## C, sheet
revPBE+D3(BJ) results
remark: doubtful
work function Φ: 4.16 eV

## LaNdBr$_4$, sheet
RPBE results
work function Φ: 4.01 eV

## SnTaSe$_4$, sheet
DFT (r2SCAN) results
work function Φ: 5.66 eV

## HfMoS4, sheet
rev-vdW-DF2 results
work function Φ: 6.35 eV

## CoFeSeTe, sheet
revPBE results
remark: doubtful
work function Φ: 3.74 eV

## ReSTe, sheet
DFT (PBE) results
remark: doubtful
work function Φ: 3.81 eV

## HfTaSe4, sheet, +1% uniaxial strain in its plane, at right angles to a shortest lattice vector
DFT (PBE) results
work function Φ: 4.83 eV

## GaBiMnTe$_4$, sheet
rSCAN results
remark: doubtful
work function Φ: 5.03 eV

## SnTaTe$_4$, sheet, biaxial strain ε$_∥$ = +3%
RPBE+SOC results
work function Φ: 4.91 eV

## ZrPbPBr, sheet
DFT (LDA) results
work function Φ: 4.46 eV

## SnCl$_5$, sheet
optB86b-vdW results
work function Φ: 7.01 eV

## SnCuO$_2$, sheet, -0.8% in-plane uniaxial strain perpendicular to the shortest lattice vector
DFT (PBEsol) results
remark: doubtful
work function Φ: 5.28 eV

## FeBr$_2$, sheet, biaxial strain ε$_∥$ = +2%
DFT (LDA) results
work function Φ: 5.11 eV

## HfTaSe2Te2, sheet
DFT (PBE) results
remark: doubtful
work function Φ: 4.69 eV

## MoReS4, sheet
DFT (PBEsol) results
work function Φ: 4.51 eV

## SnSSe, sheet, in the WSSe lattice
HSEsol results
remark: doubtful: this k-mesh is coarse for a metal
work function Φ: 5.60 eV

## TiPbS$_3$, sheet
DFT (LDA) results
remark: doubtful
work function Φ: 6.48 eV

## NbSe$_2$, sheet, +2% uniaxial strain along the shortest lattice vector, other dimensions fixed
SCAN results
work function Φ: 5.69 eV

## WNbSe$_4$, sheet
DFT (PBEsol) results
work function Φ: 5.41 eV

## NbTe2, sheet
DFT (PBEsol) results
work function Φ: 5.09 eV

## Sn$_3$TaSe$_8$, sheet, biaxial strain ε$_∥$ = +2%
DFT (r2SCAN) results
work function Φ: 5.78 eV

## SnVTiS$_6$, sheet, biaxial strain ε$_∥$ = -1%
DFT (r2SCAN) results
work function Φ: 5.96 eV

## TiHf$_2$Se$_6$, sheet, +2% in-plane uniaxial strain perpendicular to the shortest lattice vector
DFT (PBEsol) results
work function Φ: 5.26 eV

## WTaS$_4$, sheet, biaxial strain ε$_∥$ = +3%
DFT (PBEsol) results
work function Φ: 5.97 eV